## Si(111) terminated with one H per outermost Si atom, etch step (*Si)2SiF2 + HF(g) → (*Si)SiF3 + *SiH (HF breaking the Si-Si back bond; once the site has reacted with 1 HF), in-plane supercell area: 1.15 nm2
rev-vdW-DF2//r²SCAN+rVV10 results
remark: not checked against measurements
binding energy of the reactant on the surface before reaction (negative if bound): -0.25 eV
reaction energy relative to the separated reactants: -1.07 eV

## α-cristobalite SiO2(101) with 4.9 F per nm², etch step (*O)3SiF + HF(g) → (*O)2SiF2 + *OH (HF breaking the Si-O back bond), 1.63 nm² cell
HSE06-D3(BJ)//r²SCAN+rVV10 with a ωB97M-V cluster correction results
remark: not checked against measurements
initial-state adsorption energy E$_{ad}$ (negative for binding): -0.18 eV
product energy relative to the separated reactants: 0.14 eV